* KLiVCl6 (C2, no. 5): r2SCAN+U+rVV10 average Bader volume of K 21.6 Å³, average Bader volume of Li 3.5 Å³, average Bader volume of V 8.3 Å³, average Bader volume of Cl 31.7 Å³
* CsTlCo2Br8 (P-1, no. 2): r2SCAN+U+rVV10 mh* at 2° from [110] 2.7 m0, mh* at 15° from [1−10] 3.9 m0, hole effective mass at 15° from the normal to the ab plane 9.6 m0
* Sc4Pd2CuGa (R-3m): DFT (r2SCAN) small-sphere absorption in water over the 400–700 nm range 24 μm²/μm³, small-sphere absorption in water over the 700–1350 nm range 9.6 μm²/μm³
* Ca2LaAu3 (Cmmm, no. 65): DFT (r2SCAN) plasma energy ħω_p 4.87 eV, root-mean-square Fermi velocity 6.24 ×10⁵ m/s, ρ0λ product 13.8 ×10⁻¹⁶ Ω m², minimum plasma energy ħω_p 4.05 eV, largest principal plasma frequency 5.35 eV, resistivity–mean free path product along the best axis 12.1 ×10⁻¹⁶ Ω m²
* NiPt2Cu5 (Pbam, no. 55): DFT (r2SCAN) density of states at the Fermi energy 0.49 per eV per atom
* Rb3NbTe3Se (R3m): r2SCAN+rVV10 E_form -1.04 eV/atom
* Y3MgAu4 (R-3m, no. 166): DFT (r2SCAN) Y 4d PDOS per atom integrated over occupied states 2.3, occupied Y 4d band centre relative to EF -2.70 eV, Au 5d PDOS per atom integrated over occupied states 9.6, occupied Au 5d band centre relative to EF -4.99 eV
* Cu2AuF8 (P-1, no. 2): r2SCAN+rVV10 C45 -4.1 GPa, C46 -0.9 GPa, C56 -4.6 GPa
* Ba2FeNi2N2 (Cmce, no. 64): DFT (r2SCAN) orbital-resolved DOS at EF for Ba 5d (eV⁻¹ per Ba atom) 0.32, orbital-resolved DOS at EF for Fe 3d (eV⁻¹ per Fe atom) 0.13, orbital-resolved DOS at EF for Ni 3d (eV⁻¹ per Ni atom) 0.51, orbital-resolved DOS at EF for N 2p (eV⁻¹ per N atom) 0.18
* Sr2TiIrO6 (Fm-3m, no. 225): DFT (r2SCAN) volume dependence of the magnetic moment, ∂ln m/∂ln V 0.29, K 196 GPa
* CoGaCr2O6 (R3, no. 146): r2SCAN+U C11 388 GPa, C12 161 GPa, C13 150 GPa, C33 351 GPa, C44 127 GPa, C14 -3.3 GPa
* NbRhZn2 (Pmmn): DFT (r2SCAN) bulk resistivity times mean free path along the axis where the product is largest 34.9 ×10⁻¹⁶ Ω m²
* Fe2TaGa (Fm-3m, no. 225): DFT (r2SCAN) bulk modulus 160 GPa
* ordered Ba0.5Sr0.5HCl (P4mm, no. 99): r2SCAN + spin-orbit coupling r²SCAN bandgap including SOC 4.15 eV
* C7H2Br2FN (P21/c, no. 14): r2SCAN+rVV10 electron effective mass me* along the a direction 1.6 m0, effective electron mass in the b direction 26 m0, electron effective mass along the c axis 33 m0
* Hf2TiRh5 (Pbam): DFT (r2SCAN) orbital-resolved DOS at EF for Hf 5d (eV⁻¹ per Hf atom) 0.31, orbital-resolved DOS at EF for Ti 3d (eV⁻¹ per Ti atom) 0.41, orbital-resolved DOS at EF for Rh 4d (eV⁻¹ per Rh atom) 0.40